Simulation summary

When a neutral H interstitial (Hᵢ) in orthorhombic Sc₄AsSb₃ in No. 65 (supercell of 32 atoms) is calculated with HSE03 (remark: doubtful: the average over energy may be far from the value at the Fermi level itself, and can even change the other way), the N(E) within ~0.4 eV of EF is 0.151 states/eV per atom.